tetragonal Cd4Mg3ZnTe8 in I-4m2, pressure: 0.5 GPa
functional: PBEsol
hole mass (harmonic mean over directions): 0.239 m_e

tetragonal scheelite NaO4I, (001) in-plane biaxial strain of +1.5%
functional: GLLB-SC
remark: doubtful
hole mass (harmonic mean over directions): 5.654 m_e

2H-SiC in P63mc, +1.5% biaxial strain in the (0001) plane
functional: r²SCAN
hole mass (harmonic mean over directions): 0.579 m_e
energy relative to the unstrained cell: 8.862 meV/atom
mean in-plane stress, positive in tension: 8.887 GPa
experiment: unstrained SiC (phase not stated): hole mass 1 m_e

monoclinic SnPtS4 in P2/m
functional: PBE+D3(BJ)
hole mass (harmonic mean over directions): 0.495 m_e

GaBN2 in P-62m, at 0.5 GPa
functional: rev-vdW-DF2
hole mass (harmonic mean over directions): 1.166 m_e

tetragonal Ba2SnTiO6 in P4/mmm, applied [100]–[001] shear of +4.5%
functional: optB88-vdW
hole mass (harmonic mean over directions): 1.144 m_e

rhombohedral YIn2AlO6 in R3, [0001] axis strained uniaxially by +1.6%
functional: r²SCAN
hole mass (harmonic mean over directions): 2.317 m_e
energy relative to the unstrained cell: 1.748 meV/atom
uniaxial stress, positive in tension: 3.160 GPa

W3S4Se2, sheet
functional: WC
hole mass (harmonic mean over directions): 0.441 m_e

rhombohedral Zn3InGaO6 in R3m, [0001] axis strained uniaxially by +3%
functional: LDA
hole mass (harmonic mean over directions): 0.795 m_e

rhombohedral ordered Hf0.5Zr0.5O2 in R-3m
functional: SCAN
hole mass (harmonic mean over directions): 0.707 m_e

MgGaAlO4 in Imma, +2% biaxial strain in the (001) plane
functional: PBE
hole mass (harmonic mean over directions): 1.614 m_e
energy relative to the unstrained cell: 5.032 meV/atom
mean in-plane stress, positive in tension: 4.014 GPa

Ge4S2SeTe in Cm
functional: RPBE
hole mass (harmonic mean over directions): 0.503 m_e

MgCdZn2O4 in Ima2
functional: PBEsol+U
hole mass (harmonic mean over directions): 0.663 m_e

Zr4HfO10 in Immm, at 12 GPa
functional: r²SCAN
remark: doubtful
hole mass (harmonic mean over directions): 0.704 m_e

InGaZnO4 in R3m, -1% uniaxial strain along [11-20]
functional: PBEsol
remark: doubtful
hole mass (harmonic mean over directions): 1.009 m_e

tetragonal HgBr in I4/mmm, [100] axis strained uniaxially by +1.6%
functional: optB88-vdW
hole mass (harmonic mean over directions): 0.674 m_e